First-principles data

According to MS0, Cd2SSe (C2/m) (remark: doubtful: it includes the strain energy of another functional's geometry) has an energy relative to the I41/amd ordering of 0.533 meV per atom.

At the DFT (PBEsol) level, CdB2O4 (I4/m) shows an electron effective mass of 0.58 m_e.

According to r2SCAN meta-GGA, Hg6 Mg2 Sr1 (#71) (+1.2% biaxial strain in the (001) plane) has a V/N of 25.3 Å^3/atom.

According to DFT (PBEsol), Co1 Fe3 Ni4 (#123) (+4.5% shear strain between [100] and [001]) has a mean NN distance of 2.434 angstrom, a minimum first-shell distance around Fe of 2.440 angstrom and a longest center-to-vertex distance in the Fe coordination polyhedron of 2.544 angstrom.

At the PET-MAD-S 1.6 (machine-learned potential) level, Se2 Sn1 Te3 Zn4 (#160) (remark: doubtful: it relaxed to a cell whose proportions differ from the given one's by over 8%; without LO-TO splitting) shows an ω_max(Γ) of 237 cm⁻¹.

According to DFT (PBEsol), Cu2 Ga1 In1 Pd4 (#139) has a N(E) within ~0.2 eV of EF of 0.207 states/eV per atom.

At the LMBJ level, C4H8N3O4P (#1) (at 1.5 GPa) (remark: doubtful) shows an electron effective mass of 4.39 m_e.

According to GW (G₀W₀@PBE), Si4Ge3Sn (Pmm2) (+1.5% biaxial strain in the (010) plane) has a calculated bandgap of 0.78 eV.

According to rVV10, C18H12F4 (#2) (+2% uniaxial strain along [010]) (remark: doubtful) has an electron effective mass of 1.44 m_e.

According to r2SCAN-L, Ir2 Sc1 Ti1 (#123) (on the lattice of ScTiNi2) has a N(E) within ~0.2 eV of EF of 0.778 states/eV per atom and a mean carrier speed at the Fermi energy of 3.621 10⁵ m/s.

At the HSE06 hybrid DFT level, Ga1 N1 Nb3 (#63) shows a bulk modulus B of 227 GPa.

According to SCAN+rVV10, Cs1 K2 O2 Rh1 (#139) (+2% biaxial strain in the (001) plane) has a net magnetic moment μ of 0.33 μB per atom.

At the r2SCAN meta-GGA level, C4 Hf1 Nb1 Ta1 Ti1 (#2) shows a V/N of 11.2 Å^3/atom.

At the GFN1-xTB (tight binding) level, Al2 B1 Ga2 P5 (#160) shows a G_VRH of 39.22 GPa, a Young's modulus E in the Hill approximation of 101.3 GPa, an elastic constant C11 of 132.1 GPa, an elastic constant C12 of 60.51 GPa, an elastic constant C13 of 43.94 GPa and an elastic constant C33 of 167.1 GPa.

At the r2SCAN meta-GGA level, MnTiVSe4 (Cm) (spins parallel) shows a maximum atom-resolved spin moment of 4.304 Bohr magnetons.

At the PET-OMat-S (machine-learned potential) level, H1 Li1 Se1 Zn1 (#166) shows a formation energy of -0.57 eV atom⁻¹.

At the HSE06 hybrid DFT level, Re1 S2 Se1 Sn1 Te1 (#8) shows a N(E) within ~0.4 eV of EF of 0.276 states/eV per atom.

According to HSE06 hybrid DFT, Au5NiBi (P4/mmm) has a formation energy of 0.13 eV atom⁻¹.

At the r2SCAN meta-GGA level, Ga1 Hg1 Sb1 Se1 (#160) shows a bulk modulus B of 51 GPa.

At the PBEsol+SOC level, P1 Y1 (#225) shows a calculated bandgap of 0.00 eV. In the lab, it shows a band gap of 1.0 eV.

At the HSE06 hybrid DFT level, Br1 Cl3 Ga1 Na1 (#8) (-3.6% uniaxial strain along [010], other dimensions held) shows a calculated bandgap of 5.33 eV.

According to DFT-LDA, rock-salt YSe (at 1.5 GPa) (remark: without LO-TO splitting) has an ω_max(Γ) of 229 cm⁻¹.

According to DFT (PBEsol), V3Fe4 (I4/mmm) (+1% biaxial strain in the (001) plane) (remark: doubtful) has a lattice parameter a of 2.906 angstrom, a c-axis length of 19.46 angstrom, a D_calc of 7.604 g/cm³, a mean NN distance of 2.456 angstrom, a minimum first-shell distance around Fe of 2.450 angstrom and a longest center-to-vertex distance in the Fe coordination polyhedron of 2.906 angstrom.

At the mBEEF level, UPdZn4 (F-43m) shows a V/N of 16.6 Å^3/atom.